Computed values

Mg2TiCd (P4/mmm); PBEsol (remark: not the ground state); density of states within about 0.2 eV of the Fermi level 0.910 states/eV per atom; mean Fermi velocity 3.193 10⁵ m/s; spin polarisation near the Fermi level -4.40 %; shear modulus (Hill average) 28.76 GPa; Young's modulus (Hill average) 74.87 GPa; elastic constant C11 72.00 GPa
ScNbO4 (I41/a); r2SCAN; volume 11.0 Å³ per atom
CaInLaGa (F-43m, No. 216); PBEsol; resistivity at 300 K 46.8 μΩ cm
Li₃H₃I₂ClBr₃ (Cm, No. 8); HSE06+BSE; binding energy of the lowest direct exciton 1.462 eV; energy of the lowest bright exciton 4.005 eV; refractive index at 589 nm with excitons 1.944